Cu2Sr4O7 [P21/c], chlorine incorporated on the oxygen sublattice (Cl_O), site 4e at 0.31 0.73 0.19
functional: r2SCAN with HSE06 band edges
remark: further charges may be stable
E(+1/0) - E_VBM: 1.43 eV
E_CBM - E(+1/0): 0.75 eV

Bi2Ba4O [I4mm], antisite oxygen on the bismuth sublattice (O_Bi), site 2a at 0 0 0.53
functional: HSE06
E(+1/0) - E_VBM: 1.06 eV
E_CBM - E(+1/0): 0.01 eV

MgGa2SnAs4 [I-42m], As vacancy
functional: r2SCAN+rVV10 with HSE06 band edges
E(+1/0) - E_VBM: 0.86 eV
E_CBM - E(+1/0): 0.31 eV
E(0/-1) - E_VBM: 0.91 eV
E_CBM - E(0/-1): 0.26 eV

SrZr4P6O24 [R-3], zirconium self-interstitial (Zr_i)
functional: r2SCAN with HSE06 band edges
remark: further charges may be stable
E(+1/0) - E_VBM: 5.88 eV
E_CBM - E(+1/0): 0.53 eV

Ta2Bi2SrO9 [Aea2], oxygen vacancy (V_O), site 4a at 0 0 0.49
functional: DD-RSH-CAM
remark: further charges may be stable; By its imaginary polar vibration the perfect crystal would distort at 0 K, and these numbers are for the undistorted form
E(+2/+1) - E_VBM: 4.55 eV
E_CBM - E(+2/+1): 0.00 eV
E(+1/0) - E_VBM: 4.55 eV
E_CBM - E(+1/0): 0.00 eV

cubic GaAs, oxygen incorporated on the arsenic sublattice paired with zinc incorporated on the gallium sublattice (O_As–Zn_Ga)
functional: r²SCAN
remark: the host may rearrange around O_As–Zn_Ga(-2); at or just beyond a band edge in HSE06
E(0/-2) - E_VBM: 1.13 eV

α-GaN, carbon incorporated on the nitrogen sublattice paired with sulfur incorporated on the nitrogen sublattice (C_N–S_N)
functional: HSE06
E(+1/0) - E_VBM: 0.50 eV
E_CBM - E(+1/0): 2.69 eV

LaSrSbTe [R3m], nitrogen incorporated on the tellurium sublattice (N_Te)
functional: r2SCAN+rVV10 with HSE06 band edges
E(0/-1) - E_VBM: 0.03 eV
E_CBM - E(0/-1): 0.89 eV

β-Si3N4 [P63/m], N vacancy
functional: HSE06
E(-1/-2) - E_VBM: 5.05 eV
E_CBM - E(-1/-2): 0.73 eV
E(-2/-3) - E_VBM: 5.42 eV
E_CBM - E(-2/-3): 0.36 eV

Bi4Ge3O12 [I-43d], antimony incorporated on the germanium sublattice (Sb_Ge)
functional: r2SCAN with HSE06 band edges
E(+1/-1) - E_VBM: 2.56 eV
E_CBM - E(+1/-1): 2.39 eV

ceria (CeO2) [Fm-3m], interstitial Mo
functional: DD-RSH-CAM
E(+6/+4) - E_VBM: 1.65 eV
E_CBM - E(+6/+4): 3.30 eV
E(+4/+3) - E_VBM: 2.38 eV
E_CBM - E(+4/+3): 2.57 eV
E(+3/+2) - E_VBM: 2.42 eV
E_CBM - E(+3/+2): 2.53 eV

GaAgSiSe4 [I-4], selenium vacancy (V_Se)
functional: DD-RSH-CAM
E(+2/0) - E_VBM: 0.85 eV
E_CBM - E(+2/0): 2.24 eV
E(0/-1) - E_VBM: 1.78 eV
E_CBM - E(0/-1): 1.31 eV
E(-1/-2) - E_VBM: 2.29 eV
E_CBM - E(-1/-2): 0.80 eV